First-principles data

amorphous Ga2O3, Ga atom (neighbours O at 1.87, 1.87 and 1.87 Å; H at 1.64 Å; nearest metal Ga at 3.09 Å; 1.64 Å from the defect) at an O vacancy holding one H (charge 0; as H on metal; the missing O was bonded to 3 Ga; nearest metals Ga at 1.8 Å, Ga at 2.2 Å, Ga at 2.2 Å, Ga at 3.0 Å and Ga at 3.2 Å) by r²SCAN (remark: not checked against measurements; a learned potential made the glass; this method's Ga and In couplings were 30 to 70% too small in two measured radicals; the isotropic part lacks core polarization; this form is never the stable one in HSE06) → isotropic hyperfine coupling a_iso of gallium-69 1281 MHz, principal hyperfine parameter A_ii(⁶⁹Ga), smallest by absolute value 1247 MHz, ⁶⁹Ga HFC tensor principal value of intermediate magnitude 1249 MHz, ⁶⁹Ga hyperfine coupling A_zz (largest-magnitude principal value) 1346 MHz
zinc-blende SiGe, tantalum at the silicon position, an ordered alloy, in its lowest form at each charge by DD-r2SCAN (remark: not checked against measurements) → relaxation volume for q = +1, E_F at the VBM -2.2 Å^3, relaxation volume at charge +1, Fermi level at the bottom of the conduction band -4.8 Å^3, lower bound over defect orientations of the formation energy change per unit tensile biaxial strain in the (001) plane, charge +1, Fermi level at VBM -32 meV/%, max. slope of formation energy vs. (001) biaxial tensile strain across orientational variants of the defect, q = +1, E_F = VBM 110 meV/%, strain sensitivity of the defect formation energy under [110] uniaxial tensile stress, signed minimum over orientations (q = +1, Fermi level at VBM) -69 meV/%, formation energy change per unit tensile strain under [110] uniaxial stress, highest value over orientations, q = +1, E_F at the valence band maximum 94 meV/%
4H-SiC (space group P63mc), interstitial Fe, net spin 2 μB at charge +2 and 3 μB at charge +1, in a metastable form at charge +2 by r²SCAN (remark: a lower electronic state was found) → generalised configuration coordinate offset ΔQ between the +2 and +1 charge states 1.07 amu^½ Å, max. atomic displacement, +2/+1 0.10 Å
the Σ13 (320)[001] symmetric tilt grain boundary in bcc W by RPBE (remark: the same calculation in r2SCAN missed its lab check) → interfacial energy of the grain boundary 2.276 J m-2
amorphous InGaZnO4, O atom (neighbours Ga at 1.89 Å (which has 4 O), Zn at 1.95 Å (4 O), In at 2.30 Å (6 O), In at 2.50 Å (5 O); 3.98 Å from the defect) at an O vacancy (charge +2; the missing O was bonded to 3 In and 1 Zn; nearest metals In at 2.1 Å, Zn at 2.2 Å, In at 2.4 Å, In at 2.9 Å and Ga at 3.0 Å) by r2SCAN ΔSCF (remark: not checked against measurements; a learned potential made the glass; without the cell's charged background, about 0.2 eV higher per unit of positive charge) → O 1s binding energy relative to the average for oxygen in the defect-free film 0.24 eV
interstitial hydrogen in amorphous indium gallium zinc oxide (In:Ga:Zn = 2:1:2), charge +1, as a hydroxyl whose O is bonded to Ga at 2.04 Å, Ga at 2.07 Å, Zn at 2.13 Å, with the next O 2.18 Å from H by r²SCAN (remark: a learned potential made the glass; this method's wavenumbers just missed their lab check) → harmonic O-H stretching frequency 3613 cm-1, d_O-H 0.974 Å, H Bader charge 0.60 e
•SiO_3 dangling-bond defect in the near-interface region of a nitrided SiO2/Si(001) stack, 5.8 Å into the amorphous SiO2 from interface 1, total charge 0, reaction: Si• + H2 → Si-H + H by r²SCAN (remark: one path at one site in one model; only H's modes are counted; the same calculation in HSE06 missed its lab check) → ZPE correction to E_a,fwd with ordinary hydrogen (protium) -0.164 eV, ZPE(TS) − ZPE(initial state), D isotope -0.116 eV, change in reverse barrier height due to zero-point energy, H case -0.058 eV, zero-point correction to the reverse barrier with deuterium -0.041 eV, ZPE correction to ΔE_rxn with ordinary hydrogen (protium) -0.107 eV, ΔE_ZPE (reaction, D) -0.075 eV
the reaction Co(Cp)* → Co(cyclo[CCHCHCHCH])* + H* on Si-terminated CoSi2(111) precovered with 2.0 Co(Cp) per nm², 1.49 nm² cell by optB88-vdW//rev-vdW-DF2 (remark: the same calculation in rev-vdW-DF2 missed its lab check on clean surfaces' barriers; only an estimate, as no saddle converged) → activation energy from the adsorbed reactant 1.86 eV, reverse activation barrier from the separately adsorbed products 1.40 eV
H-passivated Si0.75Ge0.25(001)-2×1, except at the reaction site, pseudomorphic to Si with −1.0% in-plane strain, reaction Si2H6(g) → SiH3* + SiH3* (dissociative adsorption; SiH3 goes to the Si atom and SiH3 to the Ge atom) at the two atoms of one dimer (bare Si and bare Ge), 2.36 nm² cell by transition-state theory on r2SCAN+rVV10 (remark: this method missed its lab check on barriers; one random arrangement of the alloy) → log₁₀ of the first-order rate constant for reaction from the adsorbed state, in s⁻¹, at 800 °C 9.6, log₁₀ of the first-order rate constant for reaction from the adsorbed state, in s⁻¹, at 1000 °C 10.1
reaction Ru(dmbd)(CO)3* → Ru(dmbd)(CO)2* + CO* on Ru(0001) precovered with 3.8 NH per nm², 1.59 nm² cell, dmbd: 2,3-dimethylbutadiene by rev-vdW-DF2 → breaking Ru-O bond distance at the TS 2.86 Å, magnitude of the imaginary vibrational wavenumber at the saddle point, slab kept rigid 77 cm-1, net atomic Bader charges summed over the adsorbate in the transition state -1.01 e, ZPE difference between transition state and initial state -0.03 eV
electron-impact fragmentation of SiH3(NCO) gas into the positive ion SiH3⁺ and the negative ion NCO⁻ by r2SCAN-D4//ωB97X-D3(BJ) (remark: not checked against measurements) → thermodynamic threshold energy at 0 K 9.73 eV
acetylacetone (enol) adsorbed on hydroxylated hexagonal La2O3(0001), with 10.0 OH per nm², coverage 0.83 per nm², intact by ωB97M-V//r2SCAN+rVV10 (remark: not checked against measurements; one of several forms of this termination; the surface is metastable, as it has a lower form; at best metastable, as a reacted form is lower in r2SCAN+rVV10; a bond of the surface opens) → adsorption energy (negative if bound) -1.26 eV